Computed values

Formula  Space group  Functional  Result
Al2 Sc1 Zr2  P4/mbm  r2SCAN meta-GGA  resistivity times mean free path along worst axis 24.7 ×10⁻¹⁶ Ω m²; spin polarisation of current 17 %
Cu1 Ge2 La1 Mg1  I-4m2  r2SCAN meta-GGA  resistivity times mean free path along worst axis 27.8 ×10⁻¹⁶ Ω m²
Cu2 Ga1 Se2 Te1  Cc  r2SCAN meta-GGA  resistivity times mean free path along worst axis 35.5 ×10⁻¹⁶ Ω m²
MgBi2  C2/m  r2SCAN+rVV10  resistivity times mean free path along worst axis 44.7 ×10⁻¹⁶ Ω m²
Au1 In2 Pd2  Cmc21  r2SCAN meta-GGA  resistivity times mean free path along worst axis 18.2 ×10⁻¹⁶ Ω m²
Ag1 Bi1 Cu1 O4  Imma  r2SCAN+U  resistivity times mean free path along worst axis 405 ×10⁻¹⁶ Ω m²; spin polarisation of current 32 %
V2 W7  P-3m1  r2SCAN meta-GGA  resistivity times mean free path along worst axis 10.9 ×10⁻¹⁶ Ω m²
Cu5 Mg3  Cmmm  r2SCAN meta-GGA  resistivity times mean free path along worst axis 8.82 ×10⁻¹⁶ Ω m²
Cu4 La1 Ni1  P-6m2  r2SCAN meta-GGA  resistivity times mean free path along worst axis 20.1 ×10⁻¹⁶ Ω m²
Ge2 K1 Pt1  Cmcm  r2SCAN meta-GGA  resistivity times mean free path along worst axis 36.8 ×10⁻¹⁶ Ω m²
Au4 Cu1 Mg1  C2/m  r2SCAN meta-GGA  resistivity times mean free path along worst axis 12.7 ×10⁻¹⁶ Ω m²
Ca3Al2Ge4  C2/m  r2SCAN meta-GGA  resistivity times mean free path along worst axis 45.2 ×10⁻¹⁶ Ω m²